{"formula": "wurtzite zinc(II) oxide", "sg": "P6_3mc", "case": "nearest-neighbor S(O)–Ag(Zn) pair", "xc": "PBE0", "binding energy (positive if they attract) (Ag_Zn(0) + S_O(0) → Ag_Zn–S_O(0)) [eV]": 0.61, "binding energy (positive if they attract) (Ag_Zn(-1) + S_O(0) → Ag_Zn–S_O(-1)) [eV]": 0.17}
{"formula": "cubic dititanium carbide(1 1 0) slab", "case": "TiC (out of Ti2C) termination above Ti2C and Ti2C", "xc": "DFT-r2SCAN", "work function [eV]": 4.0}
{"formula": "zinc-blende gallium(III) phosphide", "sg": "F-43m", "case": "Ga(P), at the allowed chemical potentials that minimize its formation energy", "xc": "r2SCAN with HSE06 band edges", "formation energy with Fermi level in mid gap [eV]": 1.66}
{"formula": "hexagonal K2HfH6", "sg": "P-62m", "case": "small electron polaron", "xc": "DFT-r2SCAN", "trapping energy [eV]": 0.20, "level below conduction band [eV]": 0.59, "distortion energy [eV]": 0.39}
{"formula": "monoclinic Sr2ZnRuO6(0 0 1) slab", "sg": "C2/m", "case": "half a plane of Zn termination above O", "xc": "DFT-r2SCAN", "work function [eV]": 4.4}
{"formula": "La2SnO5", "sg": "Pnma", "case": "(100) surface, ending in 2 O over LaSnO, from the bulk band edges", "xc": "DFT-HSE06", "electron affinity [eV]": 1.5}
{"formula": "orthorhombic BaCaMgSbP", "sg": "Cmc2_1", "case": "Al(Mg), at the allowed chemical potentials that minimize its formation energy", "xc": "r2SCAN+rVV10 with HSE06 band edges", "formation energy with Fermi level at valence band top (charge +1) [eV]": -0.40, "formation energy with Fermi level at valence band top (charge 0) [eV]": 0.88}
{"formula": "hexagonal Ti6SiAs2(10-10) slab", "sg": "P-62m", "case": "Ti termination above As", "xc": "DFT-r2SCAN", "surface energy [J/m2]": 1.9}